Calculated properties

Calculations on trigonal MgCd5Se6 in No. 164 with PBEsol (remark: doubtful) yield a density of states within about 0.4 eV of the Fermi energy of 0.134 states/eV per atom.